Calculated properties

Formula; Symmetry; Method; Result
LiYVO4; #57; r²SCAN+U; ΔH_f -3.01 eV atom⁻¹
CuTiO3; #9; r²SCAN+U; "shear modulus μ 62 GPa; elastic modulus 164 GPa"
Li2AuF6; P42/mnm; r2SCAN; "calculated density 5.20 g/cm³; cohesive energy (E_coh) 3.34 eV atom⁻¹"
Fe2Ru3Al; P4/mmm; r2SCAN; bulk modulus B_0 234 GPa